Crystal & Space group & System & Functional & Electron effective mass m* [mₑ] \\
\hline
cubic RbTaO$_{3}$ & - & - & r2SCAN+SOC & 0.41 \\
BaGe3Te4 & Pm & - & DFT (LDA) & 0.28 \\
Ag$_{3}$InP$_{2}$O$_{8}$ & C2/m, no. 12 & +1.5% biaxial strain in the (001) plane & DFT-PBEsol & 0.44 \\
PbCdSe$_{2}$ & P3m1, no. 156 & at 4 GPa & DFT-HSE06 & 0.69 \\
Ca$_{4}$Mg$_{2}$As$_{2}$BiSb & Cm, no. 8 & - & GLLB-SC & 0.35 \\
triclinic Rb₂TeSeS₄ & P1, triclinic & ε_[001] = +2.4%, uniaxial & DFT-HSE06 & 0.86 \\
LiAgIn$_{2}$Se$_{4}$ & I-4, no. 82 & - & DFT (LDA) & 0.10 \\
BaYLiSSe$_{2}$ & Cmcm, no. 63 & - & DFT-r2SCAN & 0.46 \\